Calculated properties

Compound & Space group & Theory & Remark & ΔH$_{mix}$ relative to Mg$_2$Zn$_3$S$_5$ (Imm2) and Mg$_2$Cd$_3$S$_5$ (Imm2) [meV/atom] \\
\hline
ordered Mg$_{0.4}$Zn$_{0.4}$Cd$_{0.2}$S & Cm, monoclinic & PBEsol+D3(BJ) & doubtful: it includes the strain energy of another functional's geometry & 3.446 \\